First-principles data

LiAc₂Rh₃ (space group R3̄m, #166) was studied in DFT-r2SCAN, where its volume per atom equals 20.0 Å³ per atom.

Sn-doped HfO₂ (isolated dopant, Δμ(O) = −3 eV) was studied in r²SCAN (Freysoldt) (remark: Fermi level 2 eV below the conduction edge), where its E_form equals 0.578 eV.